Computed values

r²SCAN with semicore states run on amorphous InGaZnO4 cooled from the melt at 3 K/ps, Zn atom (bonded to 4 O at 1.91 to 2.01 Å) (the higher in coupling of 2 such), melt-quench model no. 8, without defects (remark: such values missed their lab check; a learned potential made the glass) finished: ⁶⁷Zn quadrupolar coupling constant C_Q = 17.9 MHz
HSE06 on r²SCAN geometries run on amorphous In-Ga-Zn oxide (In:Ga:Zn = 1:3:2), Zn atom (bonded to 4 O; 2.85 Å from the defect) at an O vacancy holding one H (charge +1; as H on metal; the missing O was bonded to 2 Ga and 1 Zn; nearest metals Ga at 2.0 Å, Ga at 2.0 Å, Zn at 2.9 Å, Ga at 3.2 Å and Ga at 3.3 Å) (remark: such values missed their lab check; a learned potential made the glass) finished: ⁶⁷Zn quadrupolar coupling constant C_Q = 37.1 MHz
LAK on r²SCAN geometries run on amorphous indium gallium zinc oxide with an atomic ratio of In:Ga:Zn = 5:1:6, Zn atom (bonded to 5 O; 3.71 Å from the defect) at an O vacancy holding one H (charge -1; as H on metal; the missing O was bonded to 1 In, 1 Ga and 1 Zn; nearest metals In at 1.7 Å, In at 2.0 Å, In at 2.3 Å, Zn at 2.3 Å and Zn at 3.7 Å) (remark: such values missed their lab check; a learned potential made the glass; the structure isn't a minimum in HSE06; metals trap two of the electrons, and in HSE06 such forms are almost never as stable as charge +1) finished: ⁶⁷Zn quadrupolar coupling constant C_Q = -13.5 MHz
r²SCAN run on amorphous In-Ga-Zn oxide (In:Ga:Zn = 2:1:2), Zn atom (bonded to 4 O; 3.66 Å from the defect) at interstitial H (charge +1; as a hydroxyl; nearest metals In at 2.5 Å, In at 2.7 Å, In at 2.8 Å, Zn at 2.8 Å and In at 2.9 Å) (remark: such values missed their lab check; a learned potential made the glass; includes a lasting rearrangement of the glass; the sign means little, as η is near 1) finished: ⁶⁷Zn quadrupolar coupling constant C_Q = -25.9 MHz, η_Q = 0.91
LAK on r²SCAN geometries run on amorphous indium gallium zinc oxide with an atomic ratio of In:Ga:Zn = 2:1:1, Zn atom (bonded to 4 O at 1.92 to 2.06 Å), melt-quench model no. 2, without defects (remark: such values missed their lab check; a learned potential made the glass) finished: ⁶⁷Zn quadrupolar coupling constant C_Q = -15.3 MHz
HSE06 on r²SCAN geometries run on amorphous In-Ga-Zn oxide (In:Ga:Zn = 1:1:2), Zn atom (bonded to 4 O; 4.00 Å from the defect) at interstitial H (charge +1; as a hydroxyl; nearest metals Zn at 2.2 Å, Zn at 2.5 Å, Zn at 2.5 Å, In at 2.7 Å and Zn at 3.1 Å) (remark: such values missed their lab check; a learned potential made the glass) finished: ⁶⁷Zn quadrupolar coupling constant C_Q = 20.5 MHz
HSE06 on r²SCAN geometries run on amorphous In-Zn oxide (In:Zn = 1:1), Zn atom (bonded to 4 O; 3.89 Å from the defect) at an O vacancy holding two H (charge 0; as two H on metals; the missing O was bonded to 2 In and 1 Zn; nearest metals Zn at 1.9 Å, In at 2.0 Å, In at 2.1 Å, In at 3.1 Å and In at 3.4 Å) (remark: such values missed their lab check; a learned potential made the glass; includes a lasting rearrangement of the glass) finished: ⁶⁷Zn quadrupolar coupling constant C_Q = 23.5 MHz
r²SCAN run on amorphous In-Zn oxide (In:Zn = 1:2), Zn atom (bonded to 4 O; 3.54 Å from the defect) at interstitial H (charge -1; as H on metal; nearest metals Zn at 1.6 Å, Zn at 1.8 Å, Zn at 2.3 Å, Zn at 3.1 Å and In at 3.3 Å) (remark: such values missed their lab check; a learned potential made the glass; usually not the lowest form at this charge; includes a lasting rearrangement of the glass) finished: ⁶⁷Zn quadrupolar coupling constant C_Q = 24.3 MHz, η_Q = 0.60
LAK on r²SCAN geometries run on amorphous In-Ga-Zn oxide (In:Ga:Zn = 5:1:3), Zn atom (bonded to 3 O and 1 H; to 4 O without the defect; 1.80 Å from the defect) at an O vacancy holding one H (charge +1; as H on metal; the missing O was bonded to 1 Ga and 2 Zn; nearest metals Ga at 1.8 Å, Zn at 2.0 Å, Zn at 2.3 Å, Zn at 2.9 Å and Zn at 3.2 Å) (remark: such values missed their lab check; a learned potential made the glass) finished: ⁶⁷Zn quadrupolar coupling constant C_Q = 21.8 MHz
r²SCAN run on amorphous In-Ga-Zn oxide (In:Ga:Zn = 3:1:1), Zn atom (bonded to 5 O; 3.14 Å from the defect) at an O vacancy holding one H (charge +1; as H on metal; the missing O was bonded to 2 In and 2 Zn; nearest metals Zn at 2.0 Å, In at 2.1 Å, In at 2.4 Å, Zn at 2.6 Å and Zn at 3.1 Å) (remark: such values missed their lab check; a learned potential made the glass) finished: ⁶⁷Zn quadrupolar coupling constant C_Q = -28.3 MHz, η_Q = 0.28
LAK on r²SCAN geometries run on amorphous In-Ga-Zn oxide (In:Ga:Zn = 4:2:3), Zn atom (bonded to 5 O; 3.11 Å from the defect) at an O vacancy (charge 0; the missing O was bonded to 3 In and 1 Zn; nearest metals In at 1.7 Å, In at 2.1 Å, Zn at 2.4 Å, In at 2.7 Å and Zn at 3.1 Å) (remark: such values missed their lab check; a learned potential made the glass; it may ionize in a larger cell) finished: ⁶⁷Zn quadrupolar coupling constant C_Q = -13.4 MHz
LAK on r²SCAN geometries run on amorphous In-Ga-Zn oxide (In:Ga:Zn = 1:3:6), Zn atom (bonded to 4 O at 1.91 to 2.03 Å), defect-free, quenched sample 1 (remark: such values missed their lab check; a learned potential made the glass) finished: ⁶⁷Zn quadrupolar coupling constant C_Q = 18.5 MHz
HSE06 on r²SCAN geometries run on amorphous indium gallium zinc oxide with an atomic ratio of In:Ga:Zn = 1:1:4, Zn atom (bonded to 4 O; 3.81 Å from the defect) at interstitial H (charge -1; as H on metal; nearest metals Ga at 1.6 Å, In at 2.2 Å, Zn at 2.5 Å, In at 3.4 Å and Ga at 3.5 Å) (remark: such values missed their lab check; a learned potential made the glass; usually not the lowest form at this charge; includes a lasting rearrangement of the glass) finished: ⁶⁷Zn quadrupolar coupling constant C_Q = 14.8 MHz
HSE06 on r²SCAN geometries run on amorphous In-Zn oxide (In:Zn = 1:3), Zn atom (bonded to 4 O; 3.03 Å from the defect) at interstitial H (charge +1; as a hydroxyl; nearest metals Zn at 2.2 Å, Zn at 2.3 Å, In at 2.7 Å, In at 2.8 Å and Zn at 2.9 Å) (remark: such values missed their lab check; a learned potential made the glass) finished: ⁶⁷Zn quadrupolar coupling constant C_Q = 22.5 MHz
LAK on r²SCAN geometries run on amorphous In-Zn mixed oxide with a molar In-to-Zn ratio of 1:5, Zn atom (bonded to 5 O at 2.00 to 2.19 Å), melt-quench model no. 2, without defects (remark: such values missed their lab check; a learned potential made the glass) finished: ⁶⁷Zn quadrupolar coupling constant C_Q = -9.4 MHz